r2SCAN+D3(BJ) run on cadmium oxide (CdO) (P3m1), Al_Cd center (site 2 of 6), on 1 of 24 sublattice sites (remark: doubtful) finished: total magnetization of the cell = 0.496 μ_B, largest local magnetic moment (spin contribution) = 0.013 μ_B
r2SCAN+D4 run on Cd5Zn2S4Se3 (R3m), neutral Cd vacancy (site 5 of 5), 42-atom cell (remark: doubtful: the moment doesn't fit the electron count, so bands are partly filled on this k-mesh) finished: total magnetization of the cell = 0.584 μ_B, largest local magnetic moment (spin contribution) = 0.088 μ_B
AM05 run on AgNiSO4F (P-1), neutral V_F center, 32 atoms per supercell (remark: doubtful) finished: total magnetization of the cell = 0.403 μ_B, largest local magnetic moment (spin contribution) = 1.583 μ_B
HSE06 run on BaAg2IrF8 (P2/m), neutral Li interstitial, 36-atom cell finished: total magnetization of the cell = 2 μ_B, largest local magnetic moment (spin contribution) = 0.616 μ_B